Within PET-OMAD-S (machine-learned potential), Cs2RbPb3I9 (space group P-3m1) is found to have a minimum optical phonon frequency ω_min at the Γ point (imaginary modes negative) of -26.62 1/cm.
Within PBE+D3(BJ), Sb2Te3 (space group R-3m) (-1.5% biaxial strain in the (0001) plane, other dimensions held) is found to have a minimum optical phonon frequency ω_min at the Γ point (imaginary modes negative) of 54.28 1/cm.
La2FeAlO6 (space group P4/mmm) was studied in CHGNet 0.3.0 (machine-learned potential), where its minimum optical phonon frequency ω_min at the Γ point (imaginary modes negative) equals -89.15 1/cm.
Within r2SCAN+D3(BJ)-ATM, InAl3N4 (space group P3m1) is found to have a minimum optical phonon frequency ω_min at the Γ point (imaginary modes negative) of 97.64 1/cm and a direction-averaged optical dielectric constant of 4.870.
SbNbO4 (space group Cmmm) was studied in DFT (PBEsol), where its minimum optical phonon frequency ω_min at the Γ point (imaginary modes negative) equals -203.4 1/cm.
manganese diboride (space group P6/mmm) was studied in DFT (PBEsol) (remark: not the ground state), where its minimum optical phonon frequency ω_min at the Γ point (imaginary modes negative) equals 390.8 1/cm.
Al2SbBr (space group Cm) was studied in PET-OMAD-S+D3(BJ) (machine-learned potential), where its minimum optical phonon frequency ω_min at the Γ point (imaginary modes negative) equals -28.93 1/cm.
CaMg2PBi (space group P3m1) ((11-20)-plane biaxial strain: +2.4%) was studied in DFT (PBEsol), where its minimum optical phonon frequency ω_min at the Γ point (imaginary modes negative) equals 95.81 1/cm.
Within DFT (PBEsol), Ga2AlAs3 (space group Imm2) (+1% biaxial strain in the (001) plane) is found to have a minimum optical phonon frequency ω_min at the Γ point (imaginary modes negative) of 74.37 1/cm.
As2Pb2O7 (space group Fd-3m) was studied in SevenNet-0 (machine-learned potential), where its minimum optical phonon frequency ω_min at the Γ point (imaginary modes negative) equals -124.7 1/cm.
Within PET-OMat-S (machine-learned potential), SrTiO2Se (space group Pmm2) is found to have a minimum optical phonon frequency ω_min at the Γ point (imaginary modes negative) of -114.1 1/cm.
Within DFT (PBEsol), a freestanding sheet of ScBiSe2Te is found to have a minimum optical phonon frequency ω_min at the Γ point (imaginary modes negative) of 45.12 1/cm.
Cd4SeTe3 (space group P3m1) was studied in DFT (PBEsol), where its minimum optical phonon frequency ω_min at the Γ point (imaginary modes negative) equals 24.77 1/cm.
Within MACE-MPA-0 (machine-learned potential), Hf4Ni7Ge6 (space group Im-3m) is found to have a minimum optical phonon frequency ω_min at the Γ point (imaginary modes negative) of 36.98 1/cm.
rhombohedral graphite (C) (space group R-3m) (+1% biaxial strain in the (0001) plane) was studied in GFN1-xTB (tight binding), where its minimum optical phonon frequency ω_min at the Γ point (imaginary modes negative) equals 774.6 1/cm.
CdHg5Te6 (space group P31m) was studied in Stillinger-Weber (force field), where its minimum optical phonon frequency ω_min at the Γ point (imaginary modes negative) equals 39.84 1/cm.